Simulation summary

Calculations on Ru3Co (Imm2) (-3% uniaxial strain along [010]) with PBE+rVV10L yield a mean atomic volume of 12.7 A^3/atom.